| Compound | Space group | Case | Theory | Remark | Result |
|---|---|---|---|---|---|
| Ga$_{2}$Al$_{2}$P$_{3}$Sb | R3m | - | optB88-vdW | doubtful: it includes the strain energy of another functional's geometry | E$_{form}$ -0.41 eV atom⁻¹ |
| Mo-Cu-Al compound MoCu$_{2}$Al | P2/m | with the lattice vectors of TiCu$_{2}$Al | HSE06 | - | calculated electronic band gap 0.00 eV |
| MgAg$_{2}$ZrSe$_{4}$ (magnesium silver zirconium selenide) | I$\bar{4}$2m | - | HSE06 | - | E$_{form}$ -0.92 eV atom⁻¹ |
| CdGaAsSe | R3m | - | r2SCAN | - | electron effective mass m* 0.05 mₑ |
| BiSCl | P3m1 | - | rev-vdW-DF2 | without LO-TO splitting | highest-frequency Γ mode without LO–TO splitting 260 1/cm |
| HfSnS$_{4}$ (hafnium tin sulfide) | P$\bar{3}$m1 | +1.5% (0001) biaxial strain, out-of-plane dimension fixed | CAM-B3LYP | - | calculated minimum direct energy gap 5.469 eV |
| CH$_{3}$Cl | Cmc2$_{1}$ | at 6 GPa | HSE06+D3 | without LO-TO splitting | highest-frequency Γ mode without LO–TO splitting 3234 1/cm |
| Ag-Ir-Cu-Al compound AgIr$_{2}$CuAl$_{4}$ | P4mm | - | vdW-DF-C09 | - | calculated electronic band gap 0.00 eV |